Simulation summary

1. atomic chlorine on the bare W(110) surface, coverage of 0.88 nm⁻²: r²SCAN+rVV10 adsorption-induced deformation energy of the surface 0.10 eV, interaction energy between the distorted adsorbate and distorted surface -4.53 eV, E_ads,nl (nonlocal dispersion part of the adsorption energy) -0.20 eV, change in zero-point energy upon adsorption 0.03 eV, highest harmonic wavenumber of the adsorbate 271 cm^-1
2. Cr(CO)6 adsorbed on hydroxylated α-Al2O3(0001), with 15.3 bridging OH per nm², coverage 0.73 per nm², intact: r²SCAN+rVV10 adsorption-induced deformation energy of the surface 0.01 eV, adsorbate contribution to the deformation energy 0.00 eV, interaction energy between the distorted adsorbate and distorted surface -0.46 eV, E_ads,nl (nonlocal dispersion part of the adsorption energy) -0.30 eV
3. H2O2 on Si(100)-(2×1) with each dimer atom capped by a single H, associative (non-dissociative) adsorption at 0.85 nm⁻²: r²SCAN+rVV10 (remark: at best metastable, as a reacted form is lower in r2SCAN+rVV10) adsorption-induced deformation energy of the surface 0.01 eV, adsorbate contribution to the deformation energy 0.00 eV, interaction energy between the distorted adsorbate and distorted surface -0.32 eV, E_ads,nl (nonlocal dispersion part of the adsorption energy) -0.13 eV, change in zero-point energy upon adsorption 0.03 eV, highest harmonic wavenumber of the adsorbate 3657 cm^-1
4. Hf(NMe2)4 adsorbed on hydroxylated wurtzite ZnO(10-10), with 3.0 terminal OH, 3.0 bridging OH and 3.0 H2O per nm², associative (non-dissociative) adsorption at 0.75 nm⁻²: r²SCAN+rVV10 (remark: at best metastable, as a reacted form is lower in r2SCAN+rVV10) adsorption-induced deformation energy of the surface 1.17 eV, adsorbate contribution to the deformation energy 0.83 eV, interaction energy between the distorted adsorbate and distorted surface -3.61 eV, E_ads,nl (nonlocal dispersion part of the adsorption energy) -0.84 eV
5. aniline adsorbed on amorphous Si3N4 with 4.3 NH2 and 4.3 NH per nm², coverage 0.86 per nm², intact: r²SCAN+rVV10 (remark: one small patch, and a learned potential made the glass; the surface is metastable, as it has a lower form) adsorption-induced deformation energy of the surface 0.07 eV, adsorbate contribution to the deformation energy 0.03 eV, interaction energy between the distorted adsorbate and distorted surface -0.99 eV, E_ads,nl (nonlocal dispersion part of the adsorption energy) -0.36 eV
6. tBuSH adsorbed on bare Cu(111), coverage 1.14 per nm², intact: r²SCAN+rVV10 adsorption-induced deformation energy of the surface 0.06 eV, adsorbate contribution to the deformation energy 0.03 eV, interaction energy between the distorted adsorbate and distorted surface -1.11 eV, E_ads,nl (nonlocal dispersion part of the adsorption energy) -0.44 eV
7. TiBr4 on clean anatase TiO2(101), associative (non-dissociative) adsorption at 0.86 nm⁻²: r²SCAN+rVV10 adsorption-induced deformation energy of the surface 2.56 eV, adsorbate contribution to the deformation energy 3.78 eV, interaction energy between the distorted adsorbate and distorted surface -8.10 eV, E_ads,nl (nonlocal dispersion part of the adsorption energy) -0.69 eV, change in zero-point energy upon adsorption 0.03 eV, highest harmonic wavenumber of the adsorbate 401 cm^-1
8. RuO4/θ-TaN(0001), bare Ta termination, associative (non-dissociative) adsorption at 1.12 nm⁻²: r²SCAN+rVV10 (remark: partly dissociated, with a bond stretched by over 18%; the surface is metastable, as it has a lower form; at best metastable, as a reacted form is lower in r2SCAN+rVV10) adsorption-induced deformation energy of the surface 0.80 eV, adsorbate contribution to the deformation energy 9.01 eV, interaction energy between the distorted adsorbate and distorted surface -19.97 eV, E_ads,nl (nonlocal dispersion part of the adsorption energy) -0.51 eV, change in zero-point energy upon adsorption -0.02 eV, highest harmonic wavenumber of the adsorbate 982 cm^-1